Computed values

Formula & System & Functional & Remark & ΔE_B(In 1s, initial state) with respect to the pristine-film In average [eV] & Initial-state In 1s core-level binding energy shift relative to the same atom in the defect-free structure [eV] \\
\hline
amorphous InGaZnO4 of low density (5.53 g/cm³) & In atom (bonded to 6 O; 3.98 Å from the defect) at an O vacancy (charge 0; the missing O was bonded to 3 In and 1 Ga; nearest metals In at 1.7 Å, Ga at 1.8 Å, In at 2.4 Å, In at 2.6 Å and Zn at 3.3 Å) & r2SCAN & not checked against measurements; a learned potential made the glass; with the core hole its sign may differ & -0.24 & 0.01 \\